{"compound": "Ca2(O2)F2", "space_group": "C2/m", "method": "r2SCAN+rVV10", "calculated density [g cm⁻³]": 3.23, "energy above the lowest-energy combination of other phases [meV per atom]": 8, "atomization energy per atom [eV/atom]": 5.22}
{"compound": "Sc2MoO6", "space_group": "P321", "method": "hybrid DFT (HSE06)", "calculated bandgap energy [eV]": 3.7}
{"compound": "Zr7O11N2", "space_group": "P1", "method": "hybrid DFT (HSE06)", "formation energy [eV/atom]": -3.2}
{"compound": "Ca2TaMoO6", "space_group": "P2_1/c", "method": "hybrid DFT (HSE06)", "maximum magnetic moment on an individual atom [μ_B]": 1.63, "saturation magnetization [T]": 0.00, "ferromagnetic stabilization energy relative to the lowest competing magnetic order [meV per magnetic atom]": -27}